SrGa2Te4 in Cccm, negative charge carriers (e⁻)
functional: HSE06 + SOC
Seebeck coefficient at 600 K and a carrier concentration of 1e+18 cm⁻³: -398 μV/K
Seebeck coefficient at 600 K and a carrier concentration of 1e+19 cm⁻³: -208 μV/K
Seebeck coefficient at 600 K and a carrier concentration of 1e+20 cm⁻³: -68 μV/K

krieselite (Al2GeO4F2), holes
functional: r²SCAN + SOC
Seebeck coefficient at 600 K and a carrier concentration of 1e+18 cm⁻³: 717 μV/K
Seebeck coefficient at 600 K and a carrier concentration of 1e+19 cm⁻³: 518 μV/K
Seebeck coefficient at 600 K and a carrier concentration of 1e+20 cm⁻³: 322 μV/K
Seebeck coefficient at 600 K and a carrier concentration of 1e+21 cm⁻³: 142 μV/K

Cs2PoBr6 in Fm-3m, holes
functional: HSE06 + SOC
Seebeck coefficient at 600 K and a carrier concentration of 1e+18 cm⁻³: 742 μV/K
Seebeck coefficient at 600 K and a carrier concentration of 1e+19 cm⁻³: 544 μV/K
Seebeck coefficient at 600 K and a carrier concentration of 1e+20 cm⁻³: 344 μV/K
Seebeck coefficient at 600 K and a carrier concentration of 1e+21 cm⁻³: 138 μV/K

rock-salt tin monosulfide in Fm-3m, negative charge carriers (e⁻)
functional: HSE06 + SOC
Seebeck coefficient at 600 K and a carrier concentration of 1e+18 cm⁻³: -33 μV/K
Seebeck coefficient at 600 K and a carrier concentration of 1e+19 cm⁻³: -102 μV/K
Seebeck coefficient at 600 K and a carrier concentration of 1e+20 cm⁻³: -133 μV/K
Seebeck coefficient at 600 K and a carrier concentration of 1e+21 cm⁻³: -49 μV/K

MgHg2S3 in Imm2, holes
functional: HSE06 + SOC
Seebeck coefficient at 600 K and a carrier concentration of 1e+18 cm⁻³: 643 μV/K
Seebeck coefficient at 600 K and a carrier concentration of 1e+19 cm⁻³: 446 μV/K
Seebeck coefficient at 600 K and a carrier concentration of 1e+20 cm⁻³: 259 μV/K
Seebeck coefficient at 600 K and a carrier concentration of 1e+21 cm⁻³: 112 μV/K

Zn4TeSe2S in I-42m, holes
functional: HSE06 + SOC
Seebeck coefficient at 600 K and a carrier concentration of 1e+18 cm⁻³: 595 μV/K
Seebeck coefficient at 600 K and a carrier concentration of 1e+19 cm⁻³: 400 μV/K
Seebeck coefficient at 600 K and a carrier concentration of 1e+20 cm⁻³: 220 μV/K
Seebeck coefficient at 600 K and a carrier concentration of 1e+21 cm⁻³: 88 μV/K

zirconium pentatelluride in Cm, negative charge carriers (e⁻)
functional: HSE06 + SOC
Seebeck coefficient at 600 K and a carrier concentration of 1e+18 cm⁻³: -106 μV/K
Seebeck coefficient at 600 K and a carrier concentration of 1e+19 cm⁻³: -334 μV/K
Seebeck coefficient at 600 K and a carrier concentration of 1e+20 cm⁻³: -192 μV/K
Seebeck coefficient at 600 K and a carrier concentration of 1e+21 cm⁻³: -74 μV/K

ullmannite-type IrSbSe, negative charge carriers (e⁻)
functional: r²SCAN + SOC
remark: The undoped crystal's own electrons and holes change the coefficient by 10 μV/K or more up to 10¹⁸ per cm³ at 900 K, and the second set's often at heavier doping and lower temperature too. Those values hang on the gap, and on giving electrons and holes the same relaxation time. r2SCAN usually makes a gap too narrow. HSE06 gives these bands a gap of 1.82 eV
Seebeck coefficient at 600 K and a carrier concentration of 1e+18 cm⁻³: -764 μV/K
Seebeck coefficient at 600 K and a carrier concentration of 1e+19 cm⁻³: -566 μV/K
Seebeck coefficient at 600 K and a carrier concentration of 1e+20 cm⁻³: -369 μV/K
Seebeck coefficient at 600 K and a carrier concentration of 1e+21 cm⁻³: -183 μV/K

Cu2CdSiTeS3 in Cm, negative charge carriers (e⁻)
functional: r²SCAN + SOC
Seebeck coefficient at 600 K and a carrier concentration of 1e+18 cm⁻³: -392 μV/K
Seebeck coefficient at 600 K and a carrier concentration of 1e+19 cm⁻³: -207 μV/K
Seebeck coefficient at 600 K and a carrier concentration of 1e+20 cm⁻³: -96 μV/K

CaZnSn in P63mc, holes
functional: r²SCAN + SOC
remark: The undoped crystal's own electrons and holes change the coefficient by 10 μV/K or more up to 10²⁰ per cm³ at 300 K, up to 10²⁰ at 600 K and up to 10²⁰ at 900 K, and the second set's often at heavier doping and lower temperature too. Those values, of which some even have their sign reversed, hang on the overlap, and on giving electrons and holes the same relaxation time. r2SCAN can close a real gap
Seebeck coefficient at 600 K and a carrier concentration of 1e+18 cm⁻³: -30 μV/K
Seebeck coefficient at 600 K and a carrier concentration of 1e+19 cm⁻³: -29 μV/K
Seebeck coefficient at 600 K and a carrier concentration of 1e+20 cm⁻³: -24 μV/K
Seebeck coefficient at 600 K and a carrier concentration of 1e+21 cm⁻³: 30 μV/K

Ga4SnSb2Te in I-42m, holes
functional: r²SCAN + SOC
remark: The undoped crystal's own electrons and holes change the coefficient by 10 μV/K or more up to 10¹⁸ per cm³ at 600 K and up to 10¹⁹ at 900 K, and the second set's often at heavier doping and lower temperature too. Those values, of which some even have their sign reversed, hang on the gap, and on giving electrons and holes the same relaxation time. r2SCAN usually makes a gap too narrow. HSE06 gives these bands a gap of 0.63 eV
Seebeck coefficient at 600 K and a carrier concentration of 1e+18 cm⁻³: 175 μV/K
Seebeck coefficient at 600 K and a carrier concentration of 1e+19 cm⁻³: 298 μV/K
Seebeck coefficient at 600 K and a carrier concentration of 1e+20 cm⁻³: 138 μV/K
Seebeck coefficient at 600 K and a carrier concentration of 1e+21 cm⁻³: 57 μV/K

barium nitridoborate in P2_12_12_1, holes
functional: HSE06 + SOC
remark: The holes are so heavy that they may hop rather than move in bands, which the calculation assumes
Seebeck coefficient at 600 K and a carrier concentration of 1e+18 cm⁻³: 791 μV/K
Seebeck coefficient at 600 K and a carrier concentration of 1e+19 cm⁻³: 593 μV/K
Seebeck coefficient at 600 K and a carrier concentration of 1e+20 cm⁻³: 394 μV/K
Seebeck coefficient at 600 K and a carrier concentration of 1e+21 cm⁻³: 193 μV/K

AsTeSe2 in P1, negative charge carriers (e⁻)
functional: HSE06 + SOC
Seebeck coefficient at 600 K and a carrier concentration of 1e+18 cm⁻³: -624 μV/K
Seebeck coefficient at 600 K and a carrier concentration of 1e+19 cm⁻³: -427 μV/K
Seebeck coefficient at 600 K and a carrier concentration of 1e+20 cm⁻³: -236 μV/K
Seebeck coefficient at 600 K and a carrier concentration of 1e+21 cm⁻³: -91 μV/K

NaBaP in P-62m, holes
functional: HSE06 + SOC
Seebeck coefficient at 600 K and a carrier concentration of 1e+18 cm⁻³: 532 μV/K
Seebeck coefficient at 600 K and a carrier concentration of 1e+19 cm⁻³: 338 μV/K
Seebeck coefficient at 600 K and a carrier concentration of 1e+20 cm⁻³: 176 μV/K
Seebeck coefficient at 600 K and a carrier concentration of 1e+21 cm⁻³: 104 μV/K

YCuOSe in P4/nmm, negative charge carriers (e⁻)
functional: HSE06 + SOC
Seebeck coefficient at 600 K and a carrier concentration of 1e+18 cm⁻³: -424 μV/K
Seebeck coefficient at 600 K and a carrier concentration of 1e+19 cm⁻³: -232 μV/K
Seebeck coefficient at 600 K and a carrier concentration of 1e+20 cm⁻³: -88 μV/K

LaSb3O9 in Cmcm, electrons
functional: HSE06 + SOC
Seebeck coefficient at 600 K and a carrier concentration of 1e+18 cm⁻³: -454 μV/K
Seebeck coefficient at 600 K and a carrier concentration of 1e+19 cm⁻³: -260 μV/K
Seebeck coefficient at 600 K and a carrier concentration of 1e+20 cm⁻³: -99 μV/K

thallium metaphosphate in P2_1/c, negative charge carriers (e⁻)
functional: HSE06 + SOC
Seebeck coefficient at 600 K and a carrier concentration of 1e+18 cm⁻³: -576 μV/K
Seebeck coefficient at 600 K and a carrier concentration of 1e+19 cm⁻³: -378 μV/K
Seebeck coefficient at 600 K and a carrier concentration of 1e+20 cm⁻³: -187 μV/K
Seebeck coefficient at 600 K and a carrier concentration of 1e+21 cm⁻³: -43 μV/K

barium tritelluride in P-42_1m, negative charge carriers (e⁻)
functional: r²SCAN + SOC
remark: The undoped crystal's own electrons and holes change the coefficient by 10 μV/K or more up to 10¹⁸ per cm³ at 900 K, and the second set's often at heavier doping and lower temperature too. Those values hang on the gap, and on giving electrons and holes the same relaxation time. r2SCAN usually makes a gap too narrow. HSE06 gives these bands a gap of 1.38 eV
Seebeck coefficient at 600 K and a carrier concentration of 1e+18 cm⁻³: -598 μV/K
Seebeck coefficient at 600 K and a carrier concentration of 1e+19 cm⁻³: -402 μV/K
Seebeck coefficient at 600 K and a carrier concentration of 1e+20 cm⁻³: -221 μV/K
Seebeck coefficient at 600 K and a carrier concentration of 1e+21 cm⁻³: -94 μV/K

ZnF2 in Pbcn, holes
functional: HSE06 + SOC
Seebeck coefficient at 600 K and a carrier concentration of 1e+18 cm⁻³: 917 μV/K
Seebeck coefficient at 600 K and a carrier concentration of 1e+19 cm⁻³: 719 μV/K
Seebeck coefficient at 600 K and a carrier concentration of 1e+20 cm⁻³: 520 μV/K
Seebeck coefficient at 600 K and a carrier concentration of 1e+21 cm⁻³: 321 μV/K

half-Heusler ScRhTe, negative charge carriers (e⁻)
functional: HSE06 + SOC
Seebeck coefficient at 600 K and a carrier concentration of 1e+18 cm⁻³: -652 μV/K
Seebeck coefficient at 600 K and a carrier concentration of 1e+19 cm⁻³: -455 μV/K
Seebeck coefficient at 600 K and a carrier concentration of 1e+20 cm⁻³: -260 μV/K
Seebeck coefficient at 600 K and a carrier concentration of 1e+21 cm⁻³: -97 μV/K

ScAlN2 in Pmc21, holes
functional: HSE06 + SOC
Seebeck coefficient at 600 K and a carrier concentration of 1e+18 cm⁻³: 718 μV/K
Seebeck coefficient at 600 K and a carrier concentration of 1e+19 cm⁻³: 520 μV/K
Seebeck coefficient at 600 K and a carrier concentration of 1e+20 cm⁻³: 327 μV/K
Seebeck coefficient at 600 K and a carrier concentration of 1e+21 cm⁻³: 151 μV/K

Ag3Sn2Ge3P6 in I-43m, holes
functional: r²SCAN + SOC
remark: The undoped crystal's own electrons and holes change the coefficient by 10 μV/K or more up to 10¹⁸ per cm³ at 300 K, up to 10²⁰ at 600 K and up to 10²⁰ at 900 K, and the second set's often at heavier doping and lower temperature too. Those values, of which some even have their sign reversed, hang on the gap, and on giving electrons and holes the same relaxation time. r2SCAN usually makes a gap too narrow. HSE06 gives these bands a gap of 0.49 eV
Seebeck coefficient at 600 K and a carrier concentration of 1e+18 cm⁻³: -88 μV/K
Seebeck coefficient at 600 K and a carrier concentration of 1e+19 cm⁻³: 103 μV/K
Seebeck coefficient at 600 K and a carrier concentration of 1e+20 cm⁻³: 260 μV/K
Seebeck coefficient at 600 K and a carrier concentration of 1e+21 cm⁻³: 64 μV/K

ZnSb2F8 in C2/m, negative charge carriers (e⁻)
functional: r²SCAN + SOC
Seebeck coefficient at 600 K and a carrier concentration of 1e+18 cm⁻³: -712 μV/K
Seebeck coefficient at 600 K and a carrier concentration of 1e+19 cm⁻³: -514 μV/K
Seebeck coefficient at 600 K and a carrier concentration of 1e+20 cm⁻³: -319 μV/K
Seebeck coefficient at 600 K and a carrier concentration of 1e+21 cm⁻³: -144 μV/K

ZnAlPSe in R3m, holes
functional: r²SCAN + SOC
Seebeck coefficient at 600 K and a carrier concentration of 1e+18 cm⁻³: 640 μV/K
Seebeck coefficient at 600 K and a carrier concentration of 1e+19 cm⁻³: 443 μV/K
Seebeck coefficient at 600 K and a carrier concentration of 1e+20 cm⁻³: 256 μV/K
Seebeck coefficient at 600 K and a carrier concentration of 1e+21 cm⁻³: 111 μV/K